r²SCAN gives Co3 Ga16 Ho4 in No. 123 a mean atomic volume of 16.9 Å³ per atom.